Calculated properties

crystal  symmetry  case  method  lowest ω_opt(Γ) (< 0 if imaginary) [cm-1]
SbNbS4  No. 187  -1% (0001) biaxial strain  PBE+D3(BJ)  22.54
SiGe  No. 187  -1.5% (10-10) biaxial strain  MACE-MPA-0 (machine-learned potential)  91.41